Simulation summary

compound	functional	ρ [g/cm3]	formation energy with respect to competing phases [meV per atom]	cohesive energy E_c [eV per atom]
delta-cesium tin iodide	r2SCAN+rVV10	4.85	-22	2.79